First-principles data

When CaHSCl (space group P63mc, no. 186) is calculated with r2SCAN, the static permittivity is 5.1.

When stannite-type Cu2CdSnTe4 (+2.25% strain along [100], no Poisson relaxation) is calculated with r2SCAN+rVV10 (remark: doubtful: the gap is so narrow that the bands may be crossed or inverted), the theoretical band gap is 0.10 eV.